Formula, Symmetry, Case, Theory, net magnetic moment μ [Bohr magnetons per atom]
intermetallic CoNiZnSn, P4mm, biaxially strained by +2.4% in the (001) plane, DFT (PBEsol), 0.15